Computed values

We ran r²SCAN ΔSCF on an In atom (neighbours O at 2.00, 2.06 and 2.23 Å; H at 1.83 Å; nearest metal Zn at 3.24 Å; 1.83 Å from the defect) at an O vacancy holding one H (charge +1; as H on metal; the missing O was bonded to 2 In and 1 Zn; nearest metals Zn at 2.1 Å, In at 2.1 Å, In at 2.1 Å, Ga at 3.0 Å and Zn at 3.5 Å) in amorphous InGaZnO4 (cooled at 3 K/ps) (remark: not checked against measurements; a learned potential made the glass; without the cell's charged background, about 0.2 eV higher per unit of positive charge) and found that its indium 3d core-level binding energy minus its mean value in the film without defects is 0.45 eV.